| Formula | Space group | Theory | Incompressibility [GPa] |
|---|---|---|---|
| Ti2AuAl3 | R-3m | r²SCAN | 128 |
| BaMgSnAs2 | Cmc21 | r²SCAN+rVV10 | 38 |
| NiCuSi | P63/mmc | r²SCAN | 194 |
| tetragonal CaRu4B4 | P42/n, no. 86 | r²SCAN | 227 |